Ti2NbAl5 (Pmm2), neutral titanium-site vacancy (V_Ti) (next to 10 Al and 2 Ti), 32-atom supercell | PBEsol | D(E) averaged from about 0.4 eV below to about 0.4 eV above EF: 0.576 states/eV per atom
SrCuP (P6_3/mmc), germanium incorporated on the phosphorus sublattice (Ge_P), 1 out of 8 | r2SCAN | D(E) averaged from about 0.4 eV below to about 0.4 eV above EF: 0.136 states/eV per atom
HfTiW2O8 (P1) | SCAN | D(E) averaged from about 0.4 eV below to about 0.4 eV above EF: 0.426 states/eV per atom
PtCuAl2 (P4/mmm), neutral platinum on the copper site (Pt_Cu), 32-atom supercell | PBEsol | D(E) averaged from about 0.4 eV below to about 0.4 eV above EF: 0.263 states/eV per atom
ReMoO6 (P4/nmm), tantalum incorporated on the rhenium sublattice (Ta_Re), 1 out of 4 | PBE | D(E) averaged from about 0.4 eV below to about 0.4 eV above EF: 0.149 states/eV per atom
W2NbVO8 (Cmm2) | PBE | D(E) averaged from about 0.4 eV below to about 0.4 eV above EF: 0.364 states/eV per atom | spin polarization ratio near the Fermi energy: 2.39 %
BC8 Ge, neutral argon interstitial (Ar_i), 32-atom supercell | LDA | D(E) averaged from about 0.4 eV below to about 0.4 eV above EF: 0.244 states/eV per atom
PtSeTe (P3m1), neutral selenium on the platinum site (Se_Pt), 27-atom supercell | r²SCAN+rVV10 | D(E) averaged from about 0.4 eV below to about 0.4 eV above EF: 0.341 states/eV per atom
SrCu2Ga (R-3m), cadmium incorporated on the gallium sublattice (Cd_Ga), 12.5% Cd substitution | r2SCAN | D(E) averaged from about 0.4 eV below to about 0.4 eV above EF: 0.419 states/eV per atom
Ta3NbC3Si (Immm), neutral carbon-site vacancy (V_C) (next to 2 Nb and 4 Ta), 32-atom supercell | r2SCAN | D(E) averaged from about 0.4 eV below to about 0.4 eV above EF: 0.430 states/eV per atom
ZrTi3Si4 (Pm), neutral Zr-on-Ti antisite (site 2 of 3), 32-atom cell | PBE | D(E) averaged from about 0.4 eV below to about 0.4 eV above EF: 0.398 states/eV per atom
fcc Pd, neutral carbon interstitial (C_i), 27-atom supercell | PBE (remark: doubtful) | D(E) averaged from about 0.4 eV below to about 0.4 eV above EF: 1.369 states/eV per atom
CuMnSb (I-4m2), neutral manganese on the antimony site (Mn_Sb), 24-atom supercell | r2SCAN | D(E) averaged from about 0.4 eV below to about 0.4 eV above EF: 0.290 states/eV per atom | spin polarization ratio near the Fermi energy: -11.10 % | total magnetization of the cell: 4.548 μ_B | largest on-site spin moment: 4.119 μ_B
Co2Cu (P2/m), palladium incorporated on the copper sublattice (Pd_Cu), 12.5% Pd substitution | PBEsol | D(E) averaged from about 0.4 eV below to about 0.4 eV above EF: 1.120 states/eV per atom | spin polarization ratio near the Fermi energy: -68.42 % | total magnetization of the cell: 26.48 μ_B | largest on-site spin moment: 1.696 μ_B
WPt3 (I4/mmm), rhenium incorporated on the tungsten sublattice (Re_W), 11.1% Re substitution | PW91 | D(E) averaged from about 0.4 eV below to about 0.4 eV above EF: 0.710 states/eV per atom
MnP-type PdGe(010) slab (Pnma), film thickness 5.4 Å | revPBE | D(E) averaged from about 0.4 eV below to about 0.4 eV above EF: 0.437 states/eV per atom